Calculated properties

Crystal; Space group; Theory; Cell volume per atom [Å3/atom]
orthorhombic Na₂Se₂S; Cmc2₁; PBEsol; 23